| Formula | Case | Theory | Result |
|---|---|---|---|
| gaseous NbI5 | - | PBE0-D3(BJ) | shortest Nb–I bond distance between the central atom and a ligand 2.640 angstrom; r_max(Nb–I), central atom to ligand 2.694 angstrom; q_IAO of the central Nb 0.79 e; net Bader charge on the Nb center 1.79 e |
| gaseous NbI5⁺ | doublet, rearranged, cation of: niobium pentaiodide | ωB97X-D3(BJ) | distance between the closest pair of niobium and iodine atoms 2.525 angstrom |